When e + GeH3(NCO) → NCO + GeH3+ + 2e (dissociative ionization, gas phase) is calculated with CCSD(T)//ωB97X-D3(BJ) (remark: not checked against measurements), the 0 K thermochemical threshold energy is 12.18 eV.
We ran CCSD(T)//ωB97X-D3(BJ) on the gas-phase dissociative ionization e⁻ + EtOH → CH2CH2OH + H⁺ + 2 e⁻ (parent molecule: ethanol) and found that its 0 K thermochemical threshold energy is 17.92 eV.
When F-atom loss on electron ionization of gaseous WH2F4 (products: WH2F3⁺ + F + 2 e⁻) is calculated with CCSD(T)//ωB97X-D3(BJ) (remark: not checked against measurements), the 0 K thermochemical threshold energy is 13.43 eV.
When the electron-induced fragmentation of a free Mo(O2CH)2 molecule into Mo(O2CH) + O2CH⁺ + 2e⁻ with the ion in a rearranged structure is calculated with CCSD(T)//ωB97X-D3(BJ) (remark: not checked against measurements), the 0 K thermochemical threshold energy is 13.10 eV.
When the gas-phase dissociative ionization e⁻ + WCp2 → WCp + Cp⁺ + 2 e⁻ is calculated with r2SCAN-D4//ωB97X-D3(BJ) (remark: not checked against measurements; a ground state's spin is unsure; a structure keeps a stray imaginary mode), the 0 K thermochemical threshold energy is 13.90 eV.
We ran r2SCAN-D4//ωB97X-D3(BJ) on the gas-phase ion-pair formation e⁻ + TiMeF → TiF⁺ + CH3⁻ + e⁻ (remark: not checked against measurements) and found that its 0 K thermochemical threshold energy is 9.87 eV.
We ran B2GP-PLYP-D3(BJ)//ωB97X-D3(BJ) on the gas-phase dissociative ionization e⁻ + Nb(NMe2)5 → Nb(NMe2)4⁺ + NMe2 + 2 e⁻ (remark: not checked against measurements) and found that its 0 K thermochemical threshold energy is 6.99 eV.
We ran B2GP-PLYP-D3(BJ)//ωB97X-D3(BJ) on the gas-phase dissociative electron attachment e⁻ + Hguan → (CH3)2CHNHC(N(CH3)2)NC(CH3)2⁻ + H (parent molecule: N,N'-diisopropyl-N'',N''-dimethylguanidine) (remark: not checked against measurements) and found that its 0 K thermochemical threshold energy is 3.65 eV.
We ran PBE0-D3(BJ)//ωB97X-D3(BJ) on dissociative electron attachment to gas-phase RuS3 yielding RuS2⁻ + S (remark: not checked against measurements; the double hybrid and the other functionals disagree; a ground state's spin is unsure) and found that its 0 K thermochemical threshold energy is 1.17 eV.
When the gas-phase dissociative electron attachment e⁻ + TaF3Cl2 → TaF3Cl⁻ + Cl is calculated with PBE0-D3(BJ)//ωB97X-D3(BJ) (remark: not checked against measurements), the 0 K thermochemical threshold energy is 2.39 eV.
When the gas-phase dissociative ionization e⁻ + Ru(EtCp)Me → Ru(EtCp) + CH3⁺ + 2 e⁻ is calculated with B2GP-PLYP-D3(BJ)//ωB97X-D3(BJ) (remark: not checked against measurements), the 0 K thermochemical threshold energy is 12.80 eV.
When the gas-phase dissociative electron attachment e⁻ + SiMe2(CF3) → SiMe(CF3) + CH3⁻ is calculated with r2SCAN-D4//ωB97X-D3(BJ) (remark: not checked against measurements), the 0 K thermochemical threshold energy is 2.97 eV.
When the gas-phase dissociative ionization e⁻ + RhCl(OH) → Rh(OH) + Cl⁺ + 2 e⁻ is calculated with B2GP-PLYP-D3(BJ)//ωB97X-D3(BJ) (remark: not checked against measurements), the 0 K thermochemical threshold energy is 16.35 eV.
When the gas-phase dissociative ionization e⁻ + GaCl3(CO) → GaCl2(CO)⁺ + Cl + 2 e⁻ is calculated with ωB97M-V//ωB97X-D3(BJ) (remark: not checked against measurements), the 0 K thermochemical threshold energy is 11.74 eV.
We ran B2GP-PLYP-D3(BJ)//ωB97X-D3(BJ) on the gas-phase dissociative ionization e⁻ + Ge(OEt)2 → Ge(OEt)⁺ + OEt + 2 e⁻ (remark: not checked against measurements; a structure keeps a stray imaginary mode) and found that its 0 K thermochemical threshold energy is 10.28 eV.
When dissociative ionization of gaseous Te(NH2) by electron impact yielding Te⁺ + NH2 + 2 e⁻ is calculated with r2SCAN-D4//ωB97X-D3(BJ) (remark: not checked against measurements), the 0 K thermochemical threshold energy is 11.20 eV.